Calculated properties

MACE-MPA-0 (machine-learned potential) gives trigonal Ti2CN (P-3m1, trigonal) (+1.5% uniaxial strain along [0001]) a cell volume per atom of 9.9 Å³/atom.

SevenNet-0 (machine-learned potential) predicts that rhombohedral PbGa5P4 (R3m, rhombohedral) has an elastic stiffness c44 of 9.24 GPa, a ν_VRH of 0.374, a longitudinal sound velocity v_l (polycrystalline) of 3.843 km s⁻¹, a transverse wave speed c_T in a polycrystalline solid of 1.724 km s⁻¹ and an elastic Debye temperature θ_D of 204.6 K.

PET-MAD-S 1.6 (machine-learned potential) predicts that tetragonal WReO6 (P4/mmm, tetragonal) (remark: without LO-TO splitting) has an ω_max(Γ) of 896 cm-1.

DFT-LDA gives tetragonal SeI2 (P4_2/mnm, tetragonal) an effective mass of electrons of 0.39 mₑ.

GGA-PBEsol predicts that HfZr2Ti2N5 (R-3m) (-2.4% biaxial strain in the (0001) plane) has a calculated band gap of 0.00 eV.

GGA-PBEsol predicts that rhombohedral Co2PtNi (R3m, rhombohedral) has a density of states within about 0.2 eV of the Fermi energy of 1.059 states/eV per atom, an average band velocity magnitude at E_F of 3.250 10⁵ m/s, a spin polarization near the Fermi level of -67.52 % and a largest single-site spin moment (m_max) of 1.730 μ_B.

GGA-PBEsol gives tetragonal SrCaPbTiO6 (I-4, tetragonal) (-2.25% biaxial strain in the (001) plane) a cell volume per atom of 12.4 Å³/atom.

GFN1-xTB (tight binding) gives WMoSe4 (P-6m2) (+3.6% biaxial strain in the (0001) plane, other dimensions held) (remark: without LO-TO splitting) an ω_max(Γ) of 288 cm-1.

GGA-PBE predicts that tetragonal W2CoNi (P4/mmm, tetragonal) (remark: not the ground state; doubtful) has a c of 5.294 Å.

GGA-PBE predicts that GaAlO3 (P1) (on the lattice of InAlO3) has an average nearest-neighbour interatomic distance of 1.857 Å and an average distance from the Ga site to its first coordination shell of 2.084 Å.

PET-MAD-S 1.6 (machine-learned potential) gives Cs2PbClF6 (Fm-3m) a cell volume per atom of 22.6 Å³/atom.

SevenNet-0 (machine-learned potential) predicts that Pb2ZrSnO6 (Pmm2) (-0.75% uniaxial strain along [100]) has a cell volume per atom of 14.7 Å³/atom.

GGA-PBE gives MgCd2Zn2S5 (R3m) (at 2 GPa) a cell length a of 3.966 Å, a c of 49.12 Å, a crystal density of 4.021 g/cc, an average nearest-neighbour interatomic distance of 2.397 Å, a shortest S–neighbor distance in the first coordination shell of 2.327 Å and a largest S–ligand distance in the first coordination shell of 2.528 Å.

WC predicts that cubic ErS (Fm-3m, cubic) (remark: not the ground state) has a total magnetic moment per atom of 1.10 Bohr magnetons per atom.

GGA-PBEsol predicts that trigonal InGaAlN3 (P3m1, trigonal) (+2.4% uniaxial strain along [0001]) has an energy difference ΔE with respect to the unstrained lattice of 7.047 meV/atom and a σ (uniaxial, tension positive) of 7.741 GPa.

MACE-MPA-0 (machine-learned potential) predicts that monoclinic Zr6SiGeO16 (C2, monoclinic) has a formation energy from the elements of -3.22 eV/atom.